Simulation summary

Crystal & Space group & System & Functional & Mean in-plane true stress σ_∥ (biaxial ε = 0.8%) [GPa] & Mean in-plane true stress σ_∥ (biaxial ε = 2%) [GPa] & Mean in-plane true stress σ_∥ (biaxial ε = 4%) [GPa] & Mean in-plane true stress σ_∥ (biaxial ε = 6%) [GPa] & Mean in-plane true stress σ_∥ (biaxial ε = 8%) [GPa] & Mean in-plane true stress σ_∥ (biaxial ε = 10%) [GPa] \\
\hline
hexagonal cobalt (Co) & P63/mmc & stretched equally in all directions within (0001), thickness unconstrained & PBEsol & 4.05 & 9.46 & 16.8 & 22.2 & 25.7 & 27.5 \\